First-principles data

Formula; Symmetry; Functional; L* value; a* (CIELAB colour); CIE b*; C* (CIELAB color)
SrRhSi; P4/nmm; r²SCAN+rVV10; 72; 5; 14; 15
Ca2Pd3AuIn2; P3m1; r2SCAN meta-GGA; 81; 5; 11; 12
Mn2NiSi; F-43m; r2SCAN meta-GGA; 72; -2; -3; 4
Ca3Ag3AsP2; P-62m; r2SCAN meta-GGA; 68; 0.00; -9; 9
ScIrAl5; P4/mmm; r2SCAN meta-GGA; 78; -2; 2; 3
Rh2ZrAl; P4/mmm; r2SCAN meta-GGA; 77; -3; 3; 4
SrYSb; I4/mmm; r²SCAN+rVV10; 63; -6; -9; 11
CuInGa; F-43m; r2SCAN meta-GGA; 90; -6; -5; 8
HfNiGa2; I4mm; r2SCAN meta-GGA; 77; 0.00; 0.00; 1
Mg2Ag3Ga8; C2/m; r2SCAN meta-GGA; 89; 0.00; 0.00; 0.00
La4Zn2GaAl; R-3m; r2SCAN meta-GGA; 82; -3; -2; 4
Zr3Pd2Pt; P21/m; r2SCAN meta-GGA; 77; 1; 8; 8
Cu6Ga2Al; C2/m; r2SCAN meta-GGA; 86; 0.00; 6; 6
YScZn2Sn2; P63/mmc; r2SCAN meta-GGA; 78; -1; 1; 2
AgAu4Zn4; I4/m; r2SCAN meta-GGA; 88; 0.00; 4; 4
URuGa; P-62m; r2SCAN meta-GGA; 79; 0.00; 1; 1